DFT results

Q: What does DFT (PBEsol) give for tetragonal ScTiCu4In2 (P4/mmm, tetragonal)?
A: The lowest zone-center optical phonon frequency (negative if imaginary) is 49.06 1/cm, the phonon-limited in-plane resistivity ρ_ab at room temperature is 15.39 μΩ·cm, the phonon contribution to the c-axis resistivity at room temperature is 15.04 μΩ·cm, the e-ph coupling constant is 0.192 and the electron mean free path λ (300 K) is 11.95 nm.

Task: estimate the DFT (PBEsol) result for orthorhombic MoP2 (Cmc2_1, orthorhombic) (-0.5% uniaxial strain along [100]).
Answer: lowest zone-center optical phonon frequency (negative if imaginary) 217.0 1/cm

Q: What does hybrid DFT (HSE06) give for Cs2ZnCl4 (I4/mmm)?
A: The lowest zone-center optical phonon frequency (negative if imaginary) is -70.92 1/cm.

Q: What does PET-OMat-S (machine-learned potential) give for tetragonal ZrTi2AlIn2 (I4/mmm, tetragonal)?
A: The lowest zone-center optical phonon frequency (negative if imaginary) is 72.46 1/cm.

Task: estimate the PET-OMat-S (machine-learned potential) result for monoclinic Zn3HfTi2N6 (C2/m, monoclinic).
Answer: lowest zone-center optical phonon frequency (negative if imaginary) -162.6 1/cm

Q: What does DFT (r2SCAN) give for rhombohedral Sn2SiGe2 (R3m, rhombohedral)?
A: The lowest zone-center optical phonon frequency (negative if imaginary) is 33.12 1/cm.

Q: What does DFT (r2SCAN) give for Na3MoO3F3 (R3) (-4.5% biaxial strain in the (0001) plane)?
A: The lowest zone-center optical phonon frequency (negative if imaginary) is 139.0 1/cm, the average electronic part of the relative permittivity is 2.492, the polarization-averaged long-wavelength refractive index is 1.579 and the linear birefringence (e-ray index minus o-ray index) is -0.094.

Q: What does DFT (r2SCAN) give for YZnSn2 (P4/nmm) (-1% biaxial strain in the (001) plane)?
A: The lowest zone-center optical phonon frequency (negative if imaginary) is 52.29 1/cm.

Task: estimate the DFT (r2SCAN) result for tetragonal Ag2ScBSe4 (I-4, tetragonal).
Answer: lowest zone-center optical phonon frequency (negative if imaginary) 24.02 1/cm

Task: estimate the SOGGA result for yuanjiangite (AuSn) (-0.5% uniaxial strain along [11-20]) (remark: doubtful: the k-mesh, or the interpolation on it, may be too coarse).
Answer: lowest zone-center optical phonon frequency (negative if imaginary) 56.03 1/cm

Q: What does PET-MAD-S 1.6 (machine-learned potential) give for SnGe5S2Te4 (Cm) (-1% uniaxial strain along [100])?
A: The lowest zone-center optical phonon frequency (negative if imaginary) is 46.66 1/cm.

Task: estimate the DFT (LDA) result for Hg3AsClI2 (Pm).
Answer: lowest zone-center optical phonon frequency (negative if imaginary) 20.03 1/cm